First-principles data

With transition-state theory on ωB97M-V//r2SCAN+rVV10, we obtain for the reaction O-H* + Hf(NMe2)4 → O-Hf(NMe2)3* + HNMe2 (Hf(NMe2)4 = tetrakis(dimethylamido)hafnium) at a full inhibitor layer of dichlorodimethylsilane (bound by SiMe2Cl2 + H* → SiC2H6Cl* + HCl; 2.8 per nm²) on a-SiO2 with an OH site density of 4.1 sites/nm² (in-plane cell area 1.45 nm², pressure of the gas 10 Pa) (remark: not checked against measurements; from a constrained structure, not a true saddle; one patch of a glass that a learned potential made; the slab has a lower form; with estimated vibrations) an Arrhenius activation energy of the reaction from the adsorbed state at 250 °C of 0.07 eV, a log10[k(250 °C)/s⁻¹] for the adsorbed precursor state reacting of 9.2, a lg(k_rev/s⁻¹), T = 250 °C of 3.4 and a decadic logarithm of the reaction probability per incident molecule at 250 °C of -3.6.